Simulation summary

According to r²SCAN on HSE06 geometries, C<sub>N</sub> in wurtzite AlN in P6<sub>3</sub>mc, No. 186 (charge +1, spin 1, about C1 symmetry, nucleus: Al with 3 N at 1.84 to 1.87 Å and 1 C at 2.06 Å, 2.06 Å from the atom with the most spin) (remark: the isotropic part lacks core polarization) has a ²⁷Al isotropic hyperfine coupling constant of -7.12 MHz and a ²⁷Al dipolar hyperfine coupling b (A<sub>∥</sub> = a<sub>iso</sub> + 2b) of 6.60 MHz.
In the lab, CoSi (P213) shows a work function of 4.87 eV (polycrystal). According to r²SCAN+rVV10//rev-vdW-DF2, the (110) surface of CoSi in P213 (outer planes as cut: CoSi/Co/Co/CoSi at depths of 0.0/0.7/0.9/1.6 Å) (remark: not checked against measurements) has a work function φ of 4.6 eV.
According to RPBE + Boltzmann transport, D022 TiAl<sub>3</sub> in I4/mmm, No. 139 (D0₂₂ phase) (remark: the same calculation in r2SCAN missed its lab check) has a phonon-limited electron mean free path at 295 K along the a axis, calculated as ρλ divided by the phonon-limited resistivity of 13.7 nm, an electron mean free path λ along c at 295 K, from the ρλ product and the phonon-limited resistivity of 13.6 nm, a current-weighted electron mean free path along the a axis at 295 K of 14.7 nm and a current-weighted electron mean free path along the c axis at 295 K of 14.0 nm.
According to ωB97M-V//ωB97X-D3(BJ), formation of the ZnCl⁻ product ion from gas-phase ZnCl(O<sub>2</sub>CH)⁻ by O<sub>2</sub>CH loss (remark: not checked against measurements) has a dissociation energy at 0 K of 3.26 eV.
According to ωB97M-V//r²SCAN+rVV10, a full inhibitor layer of benzenethiol (bound by PhSH + OH* → C6H5S* + H2O) on amorphous Al<sub>2</sub>O<sub>3</sub> with 7.2×10¹⁴ OH/cm² (surface cell area 1.11 nm², 2.7 molecules nm⁻²) (remark: r2SCAN+rVV10 missed its lab check on layers' densities and losses; one patch of a glass that a learned potential made; the full layer is unfavourable at 200 °C and 100 Pa; the slab has a lower form) has a total reaction energy of the layer divided by its number of molecules of -0.08 eV and a ΔE for re-adding the most weakly bound molecule to the layer of 0.17 eV.
At the scalar-relativistic ωB97M-V level, a pair of neutral Cl and Ni atoms in vacuum (lowest electronic state found, head-on collision, vs. center-of-mass energy) (remark: not checked against measurements) shows an apsis of the collision at 1000 eV of 0.4842 Å and an apsis of the collision at 3000 eV of 0.3245 Å.
At the PBE0-D3(BJ)/SMD//B3LYP-D4 level, Si-H scission by HF<sub>2</sub>⁻ (aq., Si(SiH<sub>3</sub>)(SnH<sub>3</sub>)(OH)-H cluster for SiGeSn) (direct reaction in 1 M etchant without forming an adduct, 3 extra explicit solvent waters) (remark: this method missed its lab check; the change with temperature is unreliable; a lower path may exist) shows a log₁₀(k<sub>TST</sub>/s⁻¹) per bond (80 °C, [etchant] = 1 M) of -5.7.
According to PBE0-D3(BJ)//ωB97X-D3(BJ), gaseous Ru(acac)2 (name: bis(acetylacetonato)ruthenium) (remark: not checked against measurements; an electronic state is unsure) has an adiabatic IP of 6.27 eV.
At the transition-state theory on rev-vdW-DF2//r²SCAN+rVV10 level, the reaction HfI4 → HfI3* + I* at a full inhibitor layer of butanethiol (bound by BuSH → C4H9S* + ½ H2; 5.7 per nm²), less one molecule per cell, on clean Ru(0001) (A = 1.57 nm², P = 10 Pa) (remark: not checked against measurements; from a constrained structure, not a true saddle; the final products' energy is unknown; the top may be a constrained point on the way into the layer; with estimated vibrations) shows a log10 of net reaction events per site per second at 150 °C, disregarding competing reactions of -31.3, a log10 of net reaction events per site per second at 250 °C, disregarding competing reactions of -25.6 and a log10 of net reaction events per site per second at 350 °C, disregarding competing reactions of -21.7.
At the r²SCAN level, Fd-3m Si with [Sb_Si] = 1.5×10²¹ cm⁻³ (3.12% of lattice sites) (non-SOC calculation, ordered array of neutral impurities, host at its undoped r2SCAN lattice constants) (remark: not checked against measurements) shows a M<sub>rms</sub>·V<sub>cell</sub> for dopant scattering of electrons (q = 1.15 Å⁻¹, states 0.13 eV from E<sub>c</sub>) of 34 eV Å³.
According to transition-state theory on HSE06-D3(BJ)//r²SCAN+rVV10, isopropoxodimethylaluminium adsorbed on a full inhibitor layer of (dimethylamino)trimethylsilane (bound by SiMe3(NMe2) + H* → SiC3H9* + C2H7N; 2.8 per nm²) on amorphous SiO<sub>2</sub> with 4.1×10¹⁴ OH/cm² (1.45 nm² supercell) (remark: not checked against measurements; one patch of a glass that a learned potential made; the slab has a lower form; with estimated vibrations) has an Arrhenius E<sub>des</sub> for intact molecular desorption at 250 °C of 0.59 eV, a 150 °C rate constant for desorption as the intact molecule, as log10(k/s⁻¹) of 10.5, a 250 °C rate constant for desorption as the intact molecule, as log10(k/s⁻¹) of 11.9 and a 350 °C rate constant for desorption as the intact molecule, as log10(k/s⁻¹) of 12.8.
According to rev-vdW-DF2, adsorbed SiH<sub>3</sub> on the Si-terminated (112) surface of tetragonal MoSi<sub>2</sub> (surface cell area 1.24 nm²) has a work function at an adsorbate density of 4.8 nm⁻² of 4.80 eV, an adsorbate Bader charge, averaged over the adlayer, at 4.8 adsorbates/nm² of -0.02 e, a work function at an adsorbate density of 5.6 nm⁻² of 4.79 eV, an adsorbate Bader charge, averaged over the adlayer, at 5.6 adsorbates/nm² of -0.04 e, a work function at an adsorbate density of 6.5 nm⁻² of 4.82 eV and an adsorbate Bader charge, averaged over the adlayer, at 6.5 adsorbates/nm² of -0.05 e.
At the HSE06 on r²SCAN geometries level, P63mc 4H-SiC with 6.25% Sb occupancy of the C sublattice (3.0×10²¹ cm⁻³) (periodic supercell, dopant charge state q = 0, h site next to 4 Si, undoped r2SCAN cell parameters, site point group 3m, SOC not included) (remark: not checked against measurements; another form is close in energy, and other methods may prefer it; the valence band edge is ill-defined) shows a theoretical mean energy of the lowest minority-spin impurity band in the gap (above the valence band edge) of 0.24 eV, a theoretical bottom of the lowest minority-spin impurity band in the gap (above the valence band edge) of -0.22 eV, a theoretical top of the lowest minority-spin impurity band in the gap (above the valence band edge) of 1.81 eV, an occupation of the lowest in-gap minority-spin impurity band of 100 %, a share on Sb of the lowest minority-spin impurity band in the gap of 36 % and a proportion of the lowest in-gap impurity band localised on the neighbours of Sb (minority spin) of 17 %.
At the HSE level, As<sub>O</sub> in rhombohedral TiBaO<sub>3</sub> (Δμ<sub>i</sub> = 0 for all elements, relative to the elemental phases) (remark: an unsure finite-size correction; not checked against measurements) shows a defect formation energy at the valence band maximum (q = +5) of -3.33 eV.
At the GGA-PBEsol level, charge-compensated Al-doped tetragonal Hf<sub>0.5</sub>Zr<sub>0.5</sub>O<sub>2</sub> (P42/nmc) with Al on 12.5% of cation sites and vacancies on 3.12% of O sites (in-plane lattice fixed to the polar phase's (001) plane at -2% biaxial strain, most stable orientation of this phase, one Hf<sub>14</sub>Zr<sub>14</sub>Al<sub>4</sub>O<sub>62</sub> special quasirandom structure) (remark: not checked against measurements; the tetragonal cell is distorted, and is tetragonal only on average) shows a theoretical VBM–CBM gap (counting any defect levels) of 3.8 eV.
According to one-shot HSE06 on r²SCAN+rVV10 orbitals and geometries, a free-standing (010) film of 6 cation layers cut from monoclinic (P21/c) HfO2 (with 1 × (3 O replaced by 2 N) on each face per 26 Å² cell) (remark: this method missed its lab check; the k-mesh can miss a band edge) has an ionization energy (IE) from the bulk VBM to the mean vacuum level of the two faces of 9.01 eV.